Computed values

When the (01-2) surface of Ba24FeZr5O36 [No. 1] is calculated with r2SCAN meta-GGA, the surface energy per unit area is 0.64 J m-2.
We ran r²SCAN+rVV10 on Ta2Te [P4/nmm] and found that its formation energy is -0.26 eV per atom.